We ran r2SCAN+rVV10 on Mo at the Pb position in galena (lead sulfide) and found that its Bader charge of the Mo atom (defect charge +4) is 1.70 e, its Bader charge of the Mo atom (defect charge +3) is 1.62 e, its Bader charge of the Mo atom (defect charge +2) is 1.54 e and its Bader charge of the Mo atom (defect charge +1) is 1.42 e.